Simulation summary

* (101̄0) intermetallic AuCuSn₂ surface (space group P3̄m1, no. 164), slab thickness = 3.7 Å: PET-OMAD-S (machine-learned potential) surface energy γ 0.66 J m-2
* HfZrNbN₃ (hafnium zirconium niobium nitride) (space group P3m1, no. 156), (112̄0) face, slab thickness = 4.8 Å: MACE-MPA-0 (machine-learned potential) surface energy γ 2.38 J m-2
* PbTe (space group Fm-3m), (110) surface, 9.0 Å film: r2SCAN+rVV10 surface energy γ 0.41 J m-2
* CaCl₂ (calcium chloride) (space group Fm3̄m, no. 225), (110) face, slab thickness = 4.7 Å: PBEsol surface energy γ 0.21 J m-2
* (100) RuSeTe surface (space group Pmn2₁, no. 31), slab thickness = 7.9 Å: PET-OMAD-S (machine-learned potential) surface energy γ 1.16 J m-2
* (112̄0) intermetallic ScTaPd₂Sn₂ surface (space group R3m, no. 160), slab thickness = 4.5 Å: PBE surface energy γ 1.38 J m-2
* (112̄0) ordered ZnSe₀.₅Te₀.₅ surface (space group P3m1, no. 156), slab thickness = 8.3 Å: PBEsol surface energy γ 0.27 J m-2
* Ca₂ZnN₂ (calcium zinc nitride) (space group I4/mmm, no. 139), (110) face, slab thickness = 10.0 Å: PBEsol surface energy γ 0.66 J m-2
* (001) rutile MnF₂ surface, slab thickness = 5.0 Å: PBEsol+U (remark: not the ground state) surface energy γ 0.92 J m-2
* Al2PAs (space group R3m), (11-20) surface, 4.0 Å film: PBE surface energy γ 0.62 J m-2
* (110) intermetallic TiMo₆ surface (space group C2/m, no. 12), slab thickness = 8.6 Å: r2SCAN surface energy γ 3.21 J m-2
* RhNiAs (space group P4/nmm), (100) surface, 8.9 Å film: SevenNet-l3i5 (machine-learned potential) surface energy γ 1.14 J m-2
* (100) epsilon-Cu₃Sn surface (space group Pmmn, no. 59), slab thickness = 6.4 Å: MACE-MPA-0 (machine-learned potential) surface energy γ 0.79 J m-2
* (112̄0) B₂PSb surface (space group P3m1, no. 156), slab thickness = 6.9 Å: PBE surface energy γ 0.82 J m-2
* (010) Cd₃SSe₂ surface (space group Imm2, no. 44), slab thickness = 6.4 Å: CHGNet 0.3.0 (machine-learned potential) surface energy γ 0.16 J m-2
* CaNi₂Si (calcium nickel silicide) (space group P6₃/mmc, no. 194), (101̄0) face, slab thickness = 6.8 Å: PET-OMat-S (machine-learned potential) surface energy γ 1.59 J m-2